First-principles data

Formula & System & Method & Average length of the stretching bonds [Å] & Longitudinal Cartesian force constant between the bonded atoms [eV/Å²] \\
\hline
alpha-cristobalite SiO$_{2}$ (101) surface carrying 4.9 × 10¹⁴ single silanols/cm² & band of the Si-O stretch of OH bonded to Hf and Si (one mode per cell) at the reacting site before the step O-HfCl3* + iPrOH → O-HfCl2(OiPr)* + HCl (earlier: HfCl4 binds at O-H and loses Cl as HCl), 1.6 nm² cell & r²SCAN+rVV10 & 1.675 & 18.7 \\